Simulation summary

| compound | symmetry | theory | calculated E$_P$ at the smallest direct gap [eV] | calculated optical absorption edge minus bandgap [eV] |
|---|---|---|---|---|
| trigonal KGeSiH | P-3m1 | r2SCAN | 13.91 | 0.01 |